Simulation summary

We ran optB88-vdW//rev-vdW-DF2 on CH3CH(CH2)OH* dissociation to CH3C(CH2)OH* + H* at the (111) surface of copper (remark: not checked against measurements) and found that its reaction energy (each species adsorbed separately) is -0.05 eV.

When substitutional Si on the B site in h-BN [#194] (at the measured lattice, charge +1, atom: N with 2 B at 1.44 Å and 1 Si at 1.66 Å, 1.7 Å from the defect) is calculated with HSE06 ΔSCF on r2SCAN geometries (remark: such values missed their lab check), the core-level N 1s binding-energy shift (relative to the perfect crystal) is 0.86 eV.

When substitutional B on the Ga site in cubic GaAs (charge 0, Td symmetry, local vibrational mode: the only one, 3-fold degenerate) is calculated with RPBE at r2SCAN's lattice, the harmonic wavenumber (64-site cell, one k-point) is 514 cm-1.

We ran rev-vdW-DF2 on solid Zr(C16H20)(BH4)2 (C16H20 has SMILES CC(C)(c1ccc[cH-]1)C(C)(C)c1ccc[cH-]1) (molecular crystal, space group P-1, 2 formula units per primitive cell) and found that its density is 1.350 g/cm³.